{"compound": "monoclinic Cd1 Cu2 S1 Se3 Si1", "space_group": "Cm", "method": "r2SCANh", "calculated bandgap [eV]": 1.60}
{"compound": "hexagonal N2 W1 Zn1", "space_group": "P6₃mc", "method": "r2SCAN+rVV10", "ΔEf [eV per atom]": -0.50}
{"compound": "Ta3Se4", "space_group": "P63/m", "method": "r2SCAN+rVV10", "modulus of rigidity [GPa]": 53, "Young's modulus [GPa]": 132}
{"compound": "Sb2S", "space_group": "P21/m", "method": "r2SCAN+D4", "ρ_calc [g/cm^3]": 4.73, "decomposition energy (negative if stable) [meV per atom]": 122, "total DOS at the Fermi energy [per eV per atom]": 0.02}